Calculated properties

When BiIn2Ag (R3m, No. 160) is calculated with SevenNet-0 (machine-learned potential), the volume is 27.7 Å³/atom.
We ran HSE06+D3 on Ga5In3Se5S3 (P3m1, No. 156) (at 0.5 GPa) and found that its volume is 25.1 Å³/atom.
We ran MACE-MPA-0 (machine-learned potential) on BiGa2FeO6 (R3) (remark: not the ground state) and found that its lowest optical phonon at the zone centre (negative if imaginary) is 114.1 cm⁻¹.
When FeRuPt4Ni4 (P4mm) (+0.75% biaxial strain in the (110) plane) is calculated with MACE-MPA-0 (machine-learned potential), the volume is 13.5 Å³/atom.
When C5P4 (R3c, No. 161) is calculated with PET-MAD-S 1.6+D3(BJ) (machine-learned potential) (remark: without LO-TO splitting), the top optical phonon is 1596 cm-1.
We ran PET-OMAD-S (machine-learned potential) on Ga7As3Bi4 (R3m, No. 160) and found that its elastic constant C44 is 19.58 GPa, its Poisson's ratio (Hill average) is 0.304, its longitudinal speed of sound in a polycrystal is 3.366 km/s, its transverse speed of sound in a polycrystal is 1.787 km/s and its elastic Debye temperature is 196.6 K.
When TaP (I41md, No. 109) (+1.5% equibiaxial strain in (100)) is calculated with r²SCAN, the volume is 16.0 Å³/atom.
When Hg4Mg2SSe5 (P3m1, No. 156) (-1% equibiaxial strain in (0001)) is calculated with r²SCAN, the lattice constant a is 4.253 Å, the lattice constant c is 21.16 Å, the density is 6.402 g/cm³, the mean distance to the nearest neighbour is 2.595 Å, the shortest distance from Se to its first shell of neighbours is 2.571 Å and the longest distance from Se to its first shell of neighbours is 2.680 Å.
When CrSnInF6 (P3, No. 143) is calculated with rVV10, the mean electron mass is 1.16 m_e.
When Sn4MgSr3Ba4 (Pm, No. 6) is calculated with HSE06, the mean distance from the Sn site to its first shell of neighbours is 3.528 Å.
We ran r²SCAN on Al3NiNb2 (P63/mmc, No. 194) (+2.4% equibiaxial strain in (10-10)) and found that its density of states within about 0.4 eV of the Fermi level is 0.488 states/eV per atom, its energy relative to the unstrained cell is 18.53 meV/atom and its mean in-plane stress, positive in tension is 8.245 GPa.
When Pd2Te3 (R-3m) is calculated with rev-vdW-DF2 (remark: doubtful), the density of states within about 0.2 eV of the Fermi level is 0.416 states/eV per atom.
We ran PBEsol+U on MnCsCl3 (Pm-3m, No. 221) and found that its net moment is 0.00 μB/atom.
When Zn2Rh4HfSi (P4/mmm, No. 123) is calculated with PBEsol, the volume is 13.8 Å³/atom.
We ran r2SCAN+D3(BJ) on C2H12Ga2N2 (P21/c, No. 14) (at 2 GPa) and found that its lowest optical phonon at the zone centre (negative if imaginary) is 45.36 cm⁻¹.
We ran HSE06 on FeRuSr2O6 (C2/m, No. 12) (ε = +1% along [100], all other strain components zero) and found that its uniaxial stress, positive in tension is 2.992 GPa.
We ran r²SCAN on Ga4Al4AsPSb6 (Cm) (at 6 GPa) and found that its lattice constant a is 28.27 Å, its lattice constant b is 4.119 Å, its lattice constant c is 7.131 Å, its density is 5.056 g/cm³, its mean distance to the nearest neighbour is 2.496 Å and its shortest distance from Sb to its first shell of neighbours is 2.555 Å.
We ran PBEsol on BAl6N6Sb (R3m, No. 160) and found that its calculated band gap is 0.00 eV.
When Al2Zn3Se6 (R3, No. 146) is calculated with HSE06, the energy of formation is -0.92 eV/atom.
We ran HSE06 on TaLaPb2O6 (C2/m, No. 12) and found that its mean distance from the Pb site to its 5 nearest neighbours is 2.594 Å.
When Al5Mn2Hf (I4/mmm, No. 139) is calculated with r²SCAN (remark: doubtful: it includes the strain energy of another functional's geometry), the energy of formation is -0.39 eV/atom.
We ran PBEsol on NiAlNa2O4 (P2/m, No. 10) (at 6 GPa) (remark: not the ground state) and found that its largest spin moment on one atom is 0.756 μB.
When AlHg2RbTe4 (I222, No. 23) is calculated with PBEsol, the volume is 35.6 Å³/atom.
We ran WC on AlAuHf2 (I4/mmm, No. 139) and found that its density of states within about 0.2 eV of the Fermi level is 0.884 states/eV per atom and its mean Fermi velocity is 4.210 10⁵ m/s.